Task: estimate the r²SCAN result for RbKTa2O6 (space group Cm).
Answer: electronic permittivity by r2SCAN 4.85

Q: What does rev-vdW-DF2 give for AlC2N3 (space group Ama2)?
A: The density is 2.22 g/cm³ and the states at Fermi level is 0.01 per eV per atom.

Q: What does GGA-PBEsol give for YMg2 (space group Fd-3m)?
A: The logarithmic mean energy of the phonons that couple is 11.9 meV, the London penetration depth without defects is 68 nm, the coherence length without defects is 356 nm and the product of λ and the phonons' mean square energy is 112 meV².

Q: What does GGA-PBEsol give for ordered Zr0.25Ti0.75H (space group Cmmm)?
A: The magnetic moment is 0.0 μB per atom.